Computed values

| formula | system | method | remark | result |
|---|---|---|---|---|
| free-standing Hf₀.₅Zr₀.₅O₂ slab (parent phase: monoclinic P21/c, orientation: (110), cation layers: 8) | layered Hf/Zr ordering, 1 adsorbed HCl per face, 38 Å² surface cell | r2SCAN+rVV10 | not checked against measurements; sensitive to the arrangement of H | relative change in interlayer spacing from the bulk value for cation layers 1 and 2 (layer 1 at the face with the higher vacuum level) -9.4 %; relative change in interlayer spacing from the bulk value for cation layers 2 and 3 (layer 1 at the face with the higher vacuum level) 3.9 %; relative change in interlayer spacing from the bulk value for cation layers 3 and 4 (layer 1 at the face with the higher vacuum level) -2.4 %; relative change in interlayer spacing from the bulk value for cation layers 4 and 5 (layer 1 at the face with the higher vacuum level) 1.5 %; relative change in interlayer spacing from the bulk value for cation layers 5 and 6 (layer 1 at the face with the higher vacuum level) -2.1 %; relative change in interlayer spacing from the bulk value for cation layers 6 and 7 (layer 1 at the face with the higher vacuum level) 3.2 % |
| sapphire (aluminium oxide) | C_O–Mg_Al, most stable geometry for each charge state | HSE06 | not checked against measurements | relaxation volume in charge state 0 9.5 Å^3 |
| diffusion of the pair of substitutional Cl and a vacancy on Al sites along the Σ5 (310)[001] symmetric tilt grain boundary in θ-CuAl2 | - | r²SCAN | not checked against measurements; a path might leave an antisite behind | migration activation energy Ea,m parallel to [13̄0] 2.60 eV; excess migration barrier over bulk for the easiest direction 0.28 eV; migration barrier in the easiest direction minus the bulk's, plus the segregation energy -1.32 eV |
| hydroxyl-terminated hexagonal La₂O₃(0001) with a surface OH density of 10.0 nm⁻² | C atom (in C2H5Zn; bonded to 2 H, C and Zn) of the adsorbed product of the step O-H* + ZnEt2 → O-ZnEt* + C2H6, θ = 0.83 nm⁻² | r2SCAN on r2SCAN+rVV10 geometries | one of several forms of this termination; the surface is metastable, as it has a lower form; the product may have lower forms; a little less sure, as it converged slowly | atoms-in-molecules (AIM) charge on C with the core vacancy present and its charge counted -1.10 e; gain in QTAIM electron population of the adsorbate due to the core hole (exaggerates the charge transfer) 0.17 |